{"compound": "I-Cu2WS4", "space_group": "I-42m", "method": "r2SCAN meta-GGA", "electronic permittivity": 6.31}
{"compound": "Rb2O", "space_group": "P-3m1", "method": "rev-vdW-DF2", "formation energy [eV per atom]": -1.03, "experiment": "Rb2O (Fm-3m): formation enthalpy -78.9 kcal/mol, or -1.14 eV/atom (marked doubtful in source)"}
{"compound": "Hg3Ta2O2F8", "space_group": "#14", "method": "r²SCAN+rVV10", "magnetic moment [μB per atom]": 0.00}
{"compound": "KLiMoO4", "space_group": "#9", "method": "r2SCAN meta-GGA", "formation energy [eV per atom]": -2.30}
{"compound": "ScCuSi", "space_group": "#62", "system": "wavelength: 633, thickness: 10", "method": "DFT (PBE)", "chroma C*": 5, "share of sunlight that a flat surface absorbs [%]": 47, "share of daylight that a film 10 nm thick passes [%]": 27, "width of the hyperbolic range of photon energy [eV]": 0.00}
{"compound": "ZrSnS4", "space_group": "#164", "method": "r²SCAN, of the electrons alone, at long wavelengths", "birefringence": 0.656, "refractive index": 2.720}
{"compound": "AlSi3As", "space_group": "#9", "method": "r²SCAN+rVV10", "volume [Å³ per atom]": 21.5}
{"compound": "Na2BaMgV2O8", "space_group": "#147", "method": "r2SCAN meta-GGA", "density [g/cm³]": 3.90, "energy above competing phases [meV/atom]": -33, "cohesive energy [eV/atom]": 5.50}
{"compound": "NaMgIn2", "space_group": "#123", "method": "DFT (PBEsol)", "resistivity at 300 K of a square wire 8 nm wide [μΩ cm]": 12.3}
{"compound": "Cs2TeSe2S2", "space_group": "#12", "method": "r²SCAN+rVV10", "volume [Å³ per atom]": 33.3}
{"compound": "OsS2", "space_group": "#58", "system": "temperature: 300", "method": "Boltzmann equation in PET-MAD, on a structure that the potential relaxed and DFT didn't", "share of the lattice thermal conductivity that is tunnelling between modes at 300 K by the Boltzmann equation in a learned potential [%]": 0.0, "share of the heat-carrying phonons' scattering that is by four-phonon collisions at 300 K by the Boltzmann equation in a learned potential [%]": 7, "free path beyond which half of the heat is carried at 300 K by the Boltzmann equation in a learned potential [nm]": 101.6}
{"compound": "K3AuPo2", "space_group": "#167", "system": "gap: own, wavelength: 589, thickness: 500", "method": "r²SCAN+rVV10 with independent particles and r²SCAN+rVV10's gap, at long wavelengths", "long-wave refractive index by independent particles": 2.32, "long-wave birefringence by independent particles": 0.739}